Calculated properties

W2RhCo (I4/mmm) by DFT-LDA → density of states within about 0.4 eV of the Fermi energy 0.635 states/eV per atom
tetragonal WRu2Ni (P4/mmm), neutral nickel-on-tungsten antisite defect, 32-site supercell by DFT (PBEsol) → density of states within about 0.4 eV of the Fermi energy 0.867 states/eV per atom